DFT results

Task: estimate the RPBE result for Se diffusion along the Σ5 (310)[001] symmetric tilt grain boundary in fcc Ag (remark: the same calculation in r2SCAN missed its lab check).
Answer: segregation energy relative to the most stable site in bulk Ag (negative = favourable) -0.43 eV